Simulation summary

[transition-state theory on rev-vdW-DF2//r2SCAN+rVV10] amorphous SiO₂ with 4.1 OH/nm², reaction RuCpEt(CO)2 → Ru(C5H5)Et(CO)* + CO (RuCpEt(CO)2 = dicarbonyl(cyclopentadienyl)(ethyl)ruthenium), cell footprint 1.45 nm², gas pressure set to 10 Pa (remark: this method missed its lab check on sticking probabilities; one patch of a glass that a learned potential made; the slab has a lower form; with estimated vibrations): decadic logarithm of the rate coefficient in s⁻¹ for reaction out of the adsorbed state at 250 °C = -7.8
[transition-state theory on optB88-vdW//r2SCAN+rVV10] amorphous Al₂O₃ with 7.2 OH/nm², reaction MoCl5 → MoCl4* + Cl* at a full inhibitor layer of 1-octanethiol (bound by OctSH + OH* → C8H17S* + H2O; 4.5 per nm²), cell footprint 1.11 nm², gas pressure set to 10 Pa (remark: not checked against measurements; from a constrained structure, not a true saddle; one patch of a glass that a learned potential made; the slab has a lower form; with estimated vibrations): decadic logarithm of the rate coefficient in s⁻¹ for reaction out of the adsorbed state at 400 °C = -12.5
[transition-state theory on HSE06-D3(BJ)//r2SCAN+rVV10] amorphous Si3N4 with 4.3 NH2 and 4.3 NH per nm², reaction Mo(CO)6 → MoC6O6(NH2)* (in which the surface's Si-N bond parts, with what it took from the surface in brackets) at a full inhibitor layer of acetic acid (bound by AcOH + NH2* → C2H3O2* + NH3; 4.3 per nm²), less one molecule per cell,, 1.16 nm² cell, gas at 10 Pa (remark: not checked against measurements; its edge-sharing tetrahedra may be unusually reactive; one patch of a glass that a learned potential made; the slab has a lower form; with estimated vibrations): decadic logarithm of the rate coefficient in s⁻¹ for reaction out of the adsorbed state at 250 °C = -2.5
[transition-state theory on optB88-vdW//r2SCAN+rVV10] clean Ru(0001), reaction [C5H14NSi]* + Ta(NMe2)5 → NMe2* + [C5H14NSi]Ta(NMe2)4* (Ta(NMe2)5 = pentakis(dimethylamido)tantalum) at a full inhibitor layer of (dimethylamino)trimethylsilane (bound by SiMe3(NMe2) → SiC5H14N* + ½ H2; 1.9 per nm²), cell footprint 1.57 nm², gas pressure set to 10 Pa (remark: not checked against measurements; from a constrained structure, not a true saddle; with estimated vibrations): decadic logarithm of the rate coefficient in s⁻¹ for reaction out of the adsorbed state at 250 °C = -20.6
[transition-state theory on optB88-vdW//r2SCAN+rVV10] amorphous HfO₂ with 6.7 OH/nm², reaction O-H* + HfCl4 → O-HfCl3* + HCl at a full inhibitor layer of acetylacetone (enol) (bound by Hacac + OH* → C5H7O2* + H2O; 3.3 per nm²), cell footprint 1.19 nm², gas pressure set to 10 Pa (remark: not checked against measurements; from a constrained structure, not a true saddle; one patch of a glass that a learned potential made; the top may be a constrained point on the way into the layer; with estimated vibrations): decadic logarithm of the rate coefficient in s⁻¹ for reaction out of the adsorbed state at 250 °C = 4.0